SrMg2Au [Cmcm], K substituting for Sr, 1 in 8 / GGA-PBEsol / energy of substitution: 1.18 eV
La3 O2 Sn1 [I4/mmm], N substituting for O (N_O), 1/10 substitution / HSE / energy of substitution: 2.70 eV
Sr4PtAg [P4/mmm], neutral Sr vacancy, 24-atom cell, from the pure elements / r²SCAN (remark: doubtful) / ΔEf: 0.67 eV
Ge9 Si2 Sn1 [Cm], neutral Sn on the Si site (Sn_Si) (site 2 of 2), supercell size: 36 atoms, reference: pure elements / r2SCAN+SOC (remark: doubtful: it includes the strain energy of another functional's geometry) / ΔEf: 0.29 eV
Ge7 Se1 Sn1 Te7 [P1] / PBEsol0 / calculated largest Eg near the Fermi energy: 0.863 eV / calculated energy gap between occupied and unoccupied states: 0.863 eV
In4 Sr1 Y3 [P4/mmm], neutral Y on the In site (Y_In), supercell size: 32 atoms, reference: pure elements / MACE-MPA-0 (machine-learned potential) / ΔEf: 1.23 eV
Cu2 Nb1(11-20) slab [P6/mmm], d_slab = 8.5 Å / optB86b-vdW (remark: doubtful: it includes the strain energy of another functional's geometry) / surface formation energy: 2.46 J/m²
O1 Se2 Sn1 Y1 [P4/nmm], neutral Se vacancy (V_Se) (4-fold site), 30-site supercell / HISS / density of states within about 0.4 eV of the Fermi energy: 0.107 states/eV per atom